DFT results

| Formula | Case | Functional | Remark | Result |
|---|---|---|---|---|
| F-terminated m-ZrO2(-111) (18.0 F nm⁻²) | ligand transfer F* + AlCl2(CH3) → Cl* + AlFCl(CH3), which hands Cl to a top Zr atom (originally bonded to 5 F and 3 O), 1.33 nm² supercell | r2SCAN+rVV10 | the starting site has a lower form; the surface is metastable, as it has a lower form | Bader charge of the reacting F atom at the transition state -0.83 e; Bader charge of the reacting Al atom at the transition state 2.47 e; Bader charge of the reacting Cl atom at the transition state -0.68 e |
| amorphous HfF4 | ligand transfer F* + SiBr4 → Br* + SiFBr3, which hands Br to a top Hf atom (originally bonded to 6 F), 1.39 nm² cell | r2SCAN+rVV10 | one site of one small amorphous model | Bader charge of the reacting F atom at the transition state -0.85 e; Bader charge of the reacting Hf atom at the transition state 2.83 e; Bader charge of the reacting Si atom at the transition state 2.72 e; Bader charge of the reacting Br atom at the transition state -0.54 e |
| fluorinated α-Al2O3(0001), with 10.2 F per nm² | ligand transfer F* + AlCl(CH3)2 → CH3* + AlFCl(CH3), which hands CH3 to a top Al atom (originally bonded to 2 O and 2 F; already with 2 CH3 in place of as many F), 1.37 nm² cell | r2SCAN+rVV10 | the starting surface has a lower form | Bader charge of the reacting F atom at the transition state -0.92 e; Bader charge of the reacting C atom at the transition state -0.76 e |